- hexagonal silica (P6222): r²SCAN energy relative to the P6422 structure 0.00 meV/atom